ZrPdSb (Pnma) by Meep, on r2SCAN -> WGP extinction ratio at 248 nm 30.8 dB, wire-grid polarizer transmittance at 248 nm 44 %